clean Si(100)-p(2×2) buckled-dimer surface after addition of 0.8 HBr per nm², recoil ejection of SiBr from the surface, T = 0 K, supercell area 1.18 nm², one trajectory following a 17.86 eV outward normal recoil of the whole SiBr species, with its Si atom 2.09 Å deeper than the topmost atom and 3 Si–Si bonds to the surface; r²SCAN molecular dynamics; magnetic moment within the SiBr's atomic spheres (at 9.28 fs) 0.00 μB; magnetic moment within the SiBr's atomic spheres (at 18.97 fs) 0.00 μB; magnetic moment within the SiBr's atomic spheres (at 28.92 fs) 0.00 μB; magnetic moment within the SiBr's atomic spheres (at 39.22 fs) 0.00 μB; magnetic moment within the SiBr's atomic spheres (at 51.72 fs) 0.00 μB; magnetic moment within the SiBr's atomic spheres (at 62.96 fs) 0.00 μB
ZnF2(110) surface, ligand transfer F* + SnCl4 → Cl* + SnFCl3, which hands Cl to a top Zn atom (originally bonded to 5 F), 1.65 nm^2 surface supercell; r²SCAN+rVV10 (remark: the product has a lower form); length of the new Cl-Zn bond in the product 2.35 Å